DFT results

electron-impact fragmentation of MoI3 gas into the cation MoI2⁺ and the atomic anion I⁻ by CCSD(T)//ωB97X-D3(BJ) (remark: not checked against measurements) -> thermochemical onset at 0 K 7.68 eV
single Na impurity in organosilicate low-k glass (SiCOH) with one methyl group for each three Si, charge +1, mean over cells by HSE06 on r²SCAN geometries (remark: not checked against measurements; the glass is a bond-switching model) -> effective migration barrier over 10 Å, measured from the lowest site 0.60 eV
Si-substituted GaN in the zinc blende structure, 18.8% of cation sites, charge-balanced by empty cation sites (6.25% of cation sites), stress-free, one quasi-random Ga36Si9N48 cell by DFT-LDA (remark: not checked against measurements) -> unit-cell dimension a 4.391 Å
reaction Ti(N(CH3)2)2(NH2)Cl2* → Ti(N(CH3)2)2Cl2* + NH2* on N/Ti-terminated TiN(100) by RPBE//rev-vdW-DF2 -> forward activation barrier from the adsorbed reactant 1.09 eV
polar orthorhombic (Pca21) Hf0.5Zr0.5O2 with Se on 3.12% of the anion sites, stress-free, one quasi-random Hf16Zr16O62Se2 cell, single domain, axis 1 the long one and 3 along the polarization as counted from fluorite by DFT (PBEsol) (remark: not checked against measurements) -> piezoelectric coefficient d33 -3.4 pm/V, piezoelectric coefficient d31 0.5 pm/V, piezoelectric coefficient d32 -5.7 pm/V, piezoelectric coefficient d15 -3.1 pm/V, piezoelectric coefficient d24 11.4 pm/V, effective d33,f of a film clamped by its substrate, along c -5.30 pm/V
zircon-type hafnium(IV) silicate, La_{Si} by HSE06 hybrid DFT -> nearest-neighbour La–O distance, charge state +3 2.05 Å, off-centre displacement of the La atom at charge +3 1.21 Å, nearest-neighbour La–O distance, charge state +2 2.14 Å, off-centre displacement of the La atom at charge +2 0.71 Å, nearest-neighbour La–O distance, charge state +1 2.12 Å, off-centre displacement of the La atom at charge +1 0.72 Å
gallium mononitride, Zn_{Ga}, in its lowest form at each charge by HSE06 hybrid DFT (remark: not checked against measurements) -> ΔE_f (q = -1, E_F = E_VBM) at a hydrostatic volume change ΔV/V_0 = -1.5% 38 meV, ΔE_f (q = -1, E_F = E_VBM) at a hydrostatic volume change ΔV/V_0 = +1.5% -39 meV, formation energy at -2% (001) biaxial strain relative to the unstrained crystal, charge state -1, Fermi level at the valence band maximum 3 meV, formation energy at +2% (001) biaxial strain relative to the unstrained crystal, charge state -1, Fermi level at the valence band maximum -168 meV, change in defect formation energy at -1% strain under uniaxial stress along [100] for charge state -1, most favorable orientation, Fermi level at the VBM -36 meV, change in defect formation energy at +1% strain under uniaxial stress along [100] for charge state -1, most favorable orientation, Fermi level at the VBM -41 meV
bare W(110), methoxo(methyl)bis(methylcyclopentadienyl)hafnium adsorbed on a full inhibitor layer of ethanol (bound by EtOH → C2H5O* + ½ H2; 6.7 per nm²), 1.48 nm² cell by rev-vdW-DF2//r²SCAN+rVV10 (remark: not checked against measurements) -> E_ads of the molecule (negative = bound) -0.64 eV
bare Co(0001), ordered monolayer of the amine C6H7N (R-NH2 → RNH2*, R = phenyl) by rev-vdW-DF2 (remark: not checked against measurements; a small difference, which magnifies errors) -> ΔE per added molecule (3.17 → 3.81 molecules/nm², ΔE < 0 favorable) -0.8 eV, ΔE per added molecule (3.81 → 4.76 molecules/nm², ΔE < 0 favorable) 0.4 eV
moly disilicide in No. 139, interstitial tantalum diffusion by r2SCAN meta-GGA (remark: not checked against measurements) -> in-plane migration barrier, (001) plane 1.59 eV, E_m (3D), upper bound 3.67 eV, relative energy of the true interstitial configuration, referenced to the most stable configuration with the atom on a host site 0.30 eV, interstitial migration energy E_m along a path that never takes a substitutional site 1.29 eV
NbB2 in P6/mmm, Ru migration by the vacancy mechanism, on Nb's site, paired with a vacancy of Nb by RPBE on r²SCAN geometries (remark: the same calculation in r2SCAN missed its lab check; an upper bound; a lower path may be missing) -> activation energy of diffusion at a fixed vacancy concentration 4.62 eV
the reaction Mo(CO)5* → Mo(CO)4* + CO* on Mo(110) by rev-vdW-DF2 (remark: the barrier may be too low, as DFT didn't follow the whole path) -> transition-state Mo–C bond length for the bond being broken 2.74 Å, absolute value of the transition-state imaginary frequency, frozen slab 109 cm-1, net QTAIM charge on the adsorbate in the transition state -3.48 e, zero-point vibrational energy correction to the forward reaction barrier -0.01 eV
2H-MoS2 in P63/mmc, interstitial As by r²SCAN+rVV10 with HSE06 band edges (remark: a lower state may be missing; a further charge may be stable) -> lowest stable charge state -1 e
COOH(ads) → CO2(ads) + H(ads) on IrAl(110) with mixed Al/Ir termination by RPBE//rev-vdW-DF2 -> forward activation barrier from the adsorbed reactant 0.95 eV
one additional Cu atom in an amorphous SiOₓ network with x = 1.5, charge +1, Fermi level at mid-gap, mean over cells' lowest sites by r²SCAN+rVV10 on r²SCAN geometries (remark: not checked against measurements; the glass is a bond-switching model; the glass settled further in some cells) -> formation energy with μ_Cu = E(bulk Cu) 2.37 eV, solution energy (atomic Cu reference) -1.76 eV
amorphous TiO2 surface with an OH density of 4.1 nm⁻², bis(ethylcyclopentadienyl)ruthenium adsorbed on a full inhibitor layer of acetylacetone (enol) (bound by Hacac + OH* → C5H7O2* + H2O; 2.0 per nm²), 1.46 nm² cell, gas at 10 Pa by transition-state theory on rev-vdW-DF2//r²SCAN+rVV10 (remark: not checked against measurements; one patch of a glass that a learned potential made; with estimated vibrations) -> log10 of the equilibrium fractional coverage of the molecular (non-dissociated) precursor state at 250 °C, ignoring its reactions -6.0
aqueous half-reaction [Ru(NH3)6]³⁺ + e⁻ ⇌ [Ru(NH3)6]²⁺ by ωB97M-V/SMD//B3LYP-D4 with 12 explicit outer waters (remark: the method's mean absolute error on like measurements is 0.19 V) -> E°_red (vs. SHE) 0.16 V
α-aluminum(III) oxide in No. 167, Mo_{Al}, neutral, 3 unpaired electrons by r2SCAN meta-GGA -> d_Mo–O (3 nearest O) 2.03 Å, Mo–O bond-stretching stiffness for each of the 3 O atoms closest to Mo 12.8 eV/Å², Mo–O distance (4th to 6th nearest O atoms) 2.09 Å, radial spring constant between molybdenum and the 4th to 6th closest oxygen atoms 9.1 eV/Å²
reaction AlH2(iPr-amd)* → AlH(iPr-amd)* + H* on Al-terminated θ-CuAl2(001), iPr-amd: N,N'-diisopropylacetamidinate by RPBE//rev-vdW-DF2 (remark: the top lies below the separated reactants or products) -> apparent activation energy relative to the gas-phase reactant -0.34 eV
elemental silicon, (Ge_{Si}–Zn_{Si}) defect complex, charge 0, spin 1, about Cs symmetry, nucleus: Ge with 3 Si at 2.37 to 2.40 Å and 1 Zn at 2.50 Å, part of the defect and with the most spin by HSE06 hybrid DFT (remark: the ground state is unsure; the isotropic part lacks core polarization) -> a_iso(⁷³Ge) -17.8 MHz, b(⁷³Ge) (hyperfine tensor with A∥ = a + 2b) -7.59 MHz
gaseous IrOCl3, name: trichlorooxoiridium by r²SCAN-D4//ωB97X-D3(BJ) (remark: not checked against measurements; a ground state's spin is unsure; lacks the spin-orbit correction) -> vertical photodetachment energy of the anion 4.19 eV
an extra In atom in amorphous Si2N2O, charge +1, Fermi level at mid-gap, mean over cells' lowest sites by DD-PBE0 on r²SCAN geometries (remark: not checked against measurements; a learned potential made the glass) -> solution energy (atomic In reference) -1.07 eV
pyrrole adsorbed on bare NiSi(010), in the setting Pnma, whose b is the shortest axis, coverage 0.89 per nm², intact by vdW-DF2 (remark: not checked against measurements; the thin slab distorts; the surface is metastable, as it has a lower form) -> adsorption energy, negative when adsorption is favourable -0.56 eV
gas-phase reaction Pb(OMe)4 → Pb(OMe)3 + OMe by ωB97M(2)//PBE0-D3(BJ) (remark: not checked against measurements) -> bond dissociation enthalpy, ΔH_298 186.2 kJ mol⁻¹